First-principles data

Within r2SCAN, Nb2Ta4Mo3 (P-3m1) (on the lattice of Nb2W4Mo3) is found to have a N(E) within ~0.2 eV of EF of 0.835 states/eV per atom.
Within HSE03, L12 TiRh3 is found to have a N(E) within ~0.2 eV of EF of 0.638 states/eV per atom and a Fermi velocity averaged over the Fermi surface of 5.427 10⁵ m/s.
α-WB (I41/amd) (+1% biaxial strain in the (110) plane, other dimensions held) was studied in r2SCAN, where its N(E) within ~0.2 eV of EF equals 0.290 states/eV per atom, its energy relative to the unstrained structure equals 5.415 meV/atom and its average in-plane stress (tensile positive) equals 8.349 GPa.
Ag2CuGa2 (C2/m, no. 12) was studied in SOGGA, where its N(E) within ~0.2 eV of EF equals 0.287 states/eV per atom.